{"compound": "Sr2Cr3As2O2", "space_group": "I4/mmm, No. 139", "system": "alternating spin-up and spin-down (100) planes", "method": "HSE06 hybrid DFT", "calculated E_gap [eV]": 0.00}
{"compound": "VTi4S6Se4", "space_group": "P3m1", "method": "rVV10", "volumetric mass density [g cm⁻³]": 4.070, "mean NN distance [angstrom]": 2.477, "a-axis length [angstrom]": 3.465, "lattice parameter c [angstrom]": 29.45, "average nearest-neighbor distance at the 6-coordinate Ti site [angstrom]": 2.492}